Calculated properties

AM05 run on cubic ZrN finished: electronic density of states near the Fermi level (within about 0.2 eV) = 0.324 states/eV per atom, average Fermi velocity = 10.41 10⁵ m/s
optB88-vdW run on Pt3CoGeSi3 (Pm, #6), at 16 GPa finished: electronic density of states near the Fermi level (within about 0.2 eV) = 0.269 states/eV per atom
GGA-PBE run on RbMnTe2 (I-4m2) finished: electronic density of states near the Fermi level (within about 0.2 eV) = 0.424 states/eV per atom, average Fermi velocity = 3.709 10⁵ m/s, electron spin polarization in an energy window around E_F = 100 %, largest local spin magnetic moment μ_spin = 3.764 μ_B
GGA-PBEsol run on RuAg (Cmmm, #65), at 6 GPa finished: electronic density of states near the Fermi level (within about 0.2 eV) = 1.306 states/eV per atom, average Fermi velocity = 3.709 10⁵ m/s, electron spin polarization in an energy window around E_F = 2.19 %, largest local spin magnetic moment μ_spin = 0.391 μ_B
LDA run on PbSnPBi (R3m) finished: electronic density of states near the Fermi level (within about 0.2 eV) = 0.419 states/eV per atom, average Fermi velocity = 6.967 10⁵ m/s
r²SCAN run on Sr2RuPbO6 (I4/m, #87) (remark: doubtful) finished: electronic density of states near the Fermi level (within about 0.2 eV) = 0.190 states/eV per atom, electron spin polarization in an energy window around E_F = -2.12 %
RPBE run on FePtPd6 (P4/mmm), on the lattice of FePtNi6 finished: electronic density of states near the Fermi level (within about 0.2 eV) = 0.955 states/eV per atom, electron spin polarization in an energy window around E_F = -1.93 %, largest local spin magnetic moment μ_spin = 2.847 μ_B
WC run on PtAl4 (C2/m, #12), at 10 GPa finished: electronic density of states near the Fermi level (within about 0.2 eV) = 0.302 states/eV per atom
WC run on Co2NiCu2 (Immm) finished: electronic density of states near the Fermi level (within about 0.2 eV) = 0.930 states/eV per atom, electron spin polarization in an energy window around E_F = -60.93 %, largest local spin magnetic moment μ_spin = 1.650 μ_B
GGA-PBE run on Li3In (Fm-3m, #225), +3% axial strain along [110] at fixed cross-section finished: electronic density of states near the Fermi level (within about 0.2 eV) = 0.409 states/eV per atom, average Fermi velocity = 8.342 10⁵ m/s, elastic strain energy = 2.242 meV per atom, σ (uniaxial, tension positive) = 1.541 GPa
r²SCAN run on Zn2BiBr (R-3m) finished: electronic density of states near the Fermi level (within about 0.2 eV) = 0.273 states/eV per atom, average Fermi velocity = 8.470 10⁵ m/s
LDA run on Ti2WCN2 (Imm2, #44) finished: electronic density of states near the Fermi level (within about 0.2 eV) = 0.403 states/eV per atom
GGA-PBEsol run on PbC5 (P3m1, #156) finished: electronic density of states near the Fermi level (within about 0.2 eV) = 0.176 states/eV per atom
WC run on Cs2CuSbBr6 (P4/mmm, #123) (remark: doubtful) finished: electronic density of states near the Fermi level (within about 0.2 eV) = 0.181 states/eV per atom
WC run on TaNbWC3 (P3m1) (remark: doubtful: the k-mesh, or the interpolation on it, may be too coarse) finished: electronic density of states near the Fermi level (within about 0.2 eV) = 0.406 states/eV per atom
GGA-PBE run on TaVS5 (I4mm), at 0.5 GPa finished: electronic density of states near the Fermi level (within about 0.2 eV) = 0.593 states/eV per atom
r²SCAN run on Sr2TiRuO6 (P4/mmm, #123), at 2 GPa finished: electronic density of states near the Fermi level (within about 0.2 eV) = 0.126 states/eV per atom
r²SCAN run on ordered NiSi0.25Ge0.75 (Pm, #6), +3.6% [001]/[010] shear strain finished: electronic density of states near the Fermi level (within about 0.2 eV) = 0.281 states/eV per atom, elastic strain energy = 4.766 meV per atom, shear component of the stress tensor = 3.197 GPa
GGA-PBEsol run on MnCoAs4 (P2/m), +1% biaxial strain in the (001) plane finished: electronic density of states near the Fermi level (within about 0.2 eV) = 0.455 states/eV per atom, electron spin polarization in an energy window around E_F = -61.17 %, largest local spin magnetic moment μ_spin = 0.653 μ_B, elastic strain energy = 3.256 meV per atom, average of the two in-plane principal stresses (tension taken as positive) = 3.345 GPa
r²SCAN run on Ta (Im-3m, #229), under uniaxial strain of +1.6% in the [110] direction finished: electronic density of states near the Fermi level (within about 0.2 eV) = 1.273 states/eV per atom, average Fermi velocity = 6.074 10⁵ m/s, elastic strain energy = 2.855 meV per atom, σ (uniaxial, tension positive) = 3.237 GPa
GGA-PBEsol run on Fe3CoPd3 (Imm2, #44), lattice parameters set to Fe3CoNi3 values finished: electronic density of states near the Fermi level (within about 0.2 eV) = 1.309 states/eV per atom, electron spin polarization in an energy window around E_F = 1.73 %, largest local spin magnetic moment μ_spin = 2.449 μ_B
GGA-PBE run on CuSiP2 (I-42d), +2.4% biaxial strain in the (001) plane finished: electronic density of states near the Fermi level (within about 0.2 eV) = 0.583 states/eV per atom, elastic strain energy = 6.532 meV per atom, average of the two in-plane principal stresses (tension taken as positive) = 2.398 GPa
AM05 run on Pt6GeSi2 (P31m, #157), biaxially strained by +2.25% in the (0001) plane (remark: doubtful: the cell's symmetry or starting geometry may have kept it from a lower structure) finished: electronic density of states near the Fermi level (within about 0.2 eV) = 0.184 states/eV per atom
GGA-PBEsol run on Hf2ZrMoN4 (P3m1, #156), at 2.5 GPa finished: electronic density of states near the Fermi level (within about 0.2 eV) = 0.395 states/eV per atom